Calculated properties

Calculations on Ti$_2$CdO$_5$ (Cmcm, No. 63) with r2SCAN meta-GGA yield a G-modulus of 52 GPa and an elastic modulus (E) of 142 GPa.

Calculations on IrLaO$_3$ (Pnma, No. 62) with r2SCAN meta-GGA yield a G-modulus of 55 GPa and an elastic modulus (E) of 150 GPa.

Calculations on ScAsTe (P4/nmm) with r2SCAN+rVV10 yield a G-modulus of 41 GPa and an elastic modulus (E) of 105 GPa.

Calculations on Zr$_2$Se$_2$S (C2/m, No. 12) with r2SCAN+rVV10 yield a G-modulus of 46 GPa and an elastic modulus (E) of 115 GPa.

With r2SCAN+rVV10, we obtain for BaHg2Tl2 (P42/mnm) a G-modulus of 13 GPa and an elastic modulus (E) of 34 GPa.

Calculations on monoclinic zirconium(IV) oxide with r2SCAN meta-GGA yield a G-modulus of 91.6 GPa and an elastic modulus (E) of 237 GPa. Experiment gives it a shear modulus of 97 GPa (monoclinic, polycrystal, extrapolated to zero porosity) and a Young's modulus of 241 GPa (monoclinic).

With r2SCAN meta-GGA, we obtain for FeSr$_2$N$_2$ (P$\bar{1}$, No. 2) a G-modulus of 33 GPa and an elastic modulus (E) of 87 GPa.

Calculations on KMnC$_2$O$_6$ (P$\bar{1}$, No. 2) with r2SCAN+U yield a G-modulus of 28 GPa and an elastic modulus (E) of 71 GPa.